First-principles data

crystal & space group & case & method & remark & result \\
\hline
RhSi (rhodium monosilicide) & #62 & unsupported nanowire of diameter 0.47 nm with its axis along [010], made, 4 atoms per repeat, as Rh2Si2, 300 K, current along the wire & r²SCAN & not checked against measurements; very sensitive to the Fermi level & ballistic conductance 1.71 G₀; ballistic conductance per cross-sectional area 0.751 ×10¹⁵ S/m²; ratio to the bulk's ballistic conductance per area 1.99; ratio to the bulk's conductivity (at the same constant relaxation time) 1.65 \\
clean (110) surface of tungsten & - & MoCl5 adsorbed on a full inhibitor layer of (dimethylamino)dimethyl(octyl)silane (bound by SiMe2(nOct)(NMe2) → SiC11H26N* + CH3*; 1.3 per nm²), 1.48 nm² cell, gas at 10 Pa & transition-state theory on rev-vdW-DF2//r²SCAN+rVV10 & not checked against measurements; the inhibitors move aside, over an unknown barrier; with estimated vibrations & log10 of the equilibrium fractional coverage by the intact molecule, ignoring reactions (400 °C) 0.0 \\
amorphous In-Ga-Zn oxide (In:Ga:Zn = 1:3:6) & - & O atom (bonded to 1 Ga and 2 Zn; to 1 Ga and 3 Zn without the defect; 2.36 Å from the defect) at an O vacancy holding one H (charge -1; as H on metal; the missing O was bonded to 1 Ga and 3 Zn; nearest metals Ga at 1.7 Å, Zn at 2.0 Å, Zn at 2.7 Å, Zn at 3.1 Å and Zn at 3.2 Å) & r²SCAN & such values missed their lab check; a learned potential made the glass; it may ionize in a larger cell; metals trap two of the electrons, and in HSE06 such forms are almost never as stable as charge +1 & quadrupole coupling C_Q of ¹⁷O 5.03 MHz; field-gradient asymmetry η 0.55 \\
gas-phase reaction of RuCl2(CO)2 with Si2H6 giving the oxidative-addition product Ru(SiH3)2Cl2(CO)2 & - & - & PW6B95-D3(BJ)//ωB97X-D3(BJ) & the same calculation in ωB97M-V missed its lab check on transition metals' reaction enthalpies; a species has a lower, rearranged form; the path may end in a higher isomer of the product; a species is a high-lying triplet, not what would really form & reaction enthalpy at 298 K 25.3 kJ/mol \\
low-density amorphous InGaZnO4 (mass density 4.75 g/cm³) containing an H_i defect & - & charge -1, with H bonded to In at 1.86 Å, Zn at 1.96 Å, and 2.72 Å from the nearest O & r²SCAN & a learned potential made the glass; this method's wavenumbers just missed their lab check & highest harmonic wavenumber of H 1273 cm-1; Bader charge of H -0.42 e \\
WSe2 (tungsten(IV) selenide) & #194 & 2H polytype & optB88-vdW & - & lattice constant a 3.330 Å; lattice constant c 13.236 Å \\
(10-14) facet of FeCl2 & - & top Fe atom (originally bonded to 5 Cl), 1.50 nm² cell & r²SCAN+rVV10 & - & Bader charge of the Fe atom 1.30 e; length of the Fe atom's shortest bond to the surface 2.31 Å \\
reaction MoOCl(OH)(g) + e⁻ → MoOCl(g) + OH⁺(g) + 2e⁻ & - & - & r²SCAN-D4//ωB97X-D3(BJ) & not checked against measurements & thermochemical threshold energy at 0 K 17.52 eV \\
TiO2 (rutile phase, 8-f.u. supercell, 1 Ti replaced with Ge) & - & (110) film clamped to the lattice of RuO2, space group Cm, the ideal rutile cell's axes a ≤ b, single domain at 0 K and fixed strain & r²SCAN+rVV10 with PBEsol's Born charges and ε∞ & this method missed its lab check; for one orientation of the dopants; the cell is polar, so this may be a frozen ferroelectric's response; r2SCAN+rVV10 missed a lab check of how strain shifts anatase's soft mode; undoped rutile TiO2 comes out much too soft & polarization induced by 1 MV/cm (normal to the film, in the softer sense) 14.85 μC/cm²; energy density stored at 1 MV/cm (normal to the film, in the softer sense) 5.66 J/cm³ \\
gaseous TaMeCl & - & name: chloro(methyl)tantalum & PBE0-D3(BJ)//ωB97X-D3(BJ) & not checked against measurements; a ground state's spin is unsure & vertical ionization energy 7.39 eV; adiabatic ionization energy 6.98 eV; vertical electron affinity 0.92 eV; adiabatic electron affinity 0.99 eV; anion vertical detachment energy 1.18 eV \\
amorphous ternary oxide containing indium and gallium in a mole ratio of 3 to 1 & - & In atom (bonded to 6 O; 3.69 Å from the defect) at interstitial H (charge +1; as a hydroxyl; nearest metals In at 2.7 Å, In at 2.8 Å, In at 2.8 Å, Ga at 3.0 Å and In at 3.2 Å) & r²SCAN & not checked against measurements; a learned potential made the glass; includes a lasting rearrangement of the glass; without the cell's charged background, about 0.2 eV higher per unit of positive charge; with the core hole its sign may differ & initial-state In 1s binding-energy shift (relative to its element's mean in the defect-free film) -0.27 eV; initial-state In 1s binding-energy shift (relative to the same atom without the defect) 0.03 eV \\
gas-phase reaction MoCl5 + SiH(NH2)3 → MoHCl4 + SiCl(NH2)3 & - & second reactant: a molecular model of a hydride on nitride; surface modeled: silicon nitride & PBE0-D3(BJ)//ωB97X-D3(BJ) & not checked against measurements & activation enthalpy at 298 K (from separated reactants, doublet path) -15.3 kJ/mol \\